First-principles data

Within LDA, neutral antisite niobium on the tungsten sublattice in trirutile LiNbO$_{6}$W (36-atom cell, from the pure elements) (remark: doubtful: it includes the strain energy of another functional's geometry) is found to have a formation energy of 0.61 eV. InO$_{4}$V-V was studied in rMS-RPBEl, where its theoretical largest gap near E$_{F}$ equals 1.995 eV and its theoretical energy gap between occupied and unoccupied states equals 1.995 eV. Within MACE-MPA-0 (machine-learned potential), a neutral Sb interstitial in CoZnSb (space group F-43m) (24-atom cell, from the pure elements) is found to have a formation energy of 1.19 eV. The (100) facet of AgLaO (space group P4/nmm, #129) (10.0 Å film) was studied in HISS+SOC (remark: doubtful: it includes the strain energy of another functional's geometry), where its surface formation energy equals 0.78 J m-2. Ag$_{6}$Au$_{8}$Pt (space group R$\bar{3}$, #148) was studied in PBEsol, where its wavenumber of the lowest-lying optical phonon at the Brillouin zone centre (negative if imaginary) equals 18.52 1/cm. Within PBEsol+U, the (100) facet of CrF$_{6}$InSc (space group C2, #5) (8.7 Å film) is found to have a highest spin magnetic moment among all atomic sites of 3.793 μ_B. Pb substituting for Sb in SnSb3 (space group R-3m) (1 in 24) was studied in r2SCAN, where its density of states within about 0.4 eV of the Fermi energy equals 0.345 states/eV per atom. Within HSE12s+SOC, the (010) surface of GaAl2P2Sb (space group Cm) (6.0 Å film) is found to have an ionization potential of 5.76 eV. The (100) facet of SbScTe (space group I4/mmm, #139) (10.3 Å film) was studied in SCAN+rVV10 (remark: doubtful), where its workfunction equals 4.68 eV. P substituting for S in V5S4 (space group I4/m) (1 in 12) was studied in PBEsol, where its substitutional energy equals 0.43 eV. Within HISS, a fluorine-on-oxygen substitution (4-fold site) in Ba$_{2}$O$_{5}$Sc$_{2}$ (space group Cm, #8) (1 in 20) (remark: doubtful: the cell, or its vacuum, may be too small for this result) is found to have a theoretical largest gap near E$_{F}$ of 2.771 eV and a theoretical energy gap between occupied and unoccupied states of 1.488 eV. CN$_{2}$Nb$_{2}$W (space group P$\bar{6}$m2, #187) was studied in HSE06, where its density of states within about 0.4 eV of the Fermi energy equals 0.164 states/eV per atom. Within r2SCAN, LaYAgZn (space group P4mm) is found to have a cell parameter a of 3.667 Å and a lattice parameter c of 7.446 Å. Within HSE06, the (11-20) surface of CdZn2STe2 (space group P3m1) (4.2 Å film) is found to have an ionization potential of 6.13 eV. Within EAM (force field), the (11$\bar{2}$0) facet of delta-Al$_{3}$Ni$_{2}$ (space group P$\bar{3}$m1, #164) (4.0 Å film) is found to have a surface formation energy of 1.59 J m-2. MoSiZr (space group Pnma, #62) was studied in mBEEF, where its density of states within about 0.4 eV of the Fermi energy equals 0.437 states/eV per atom.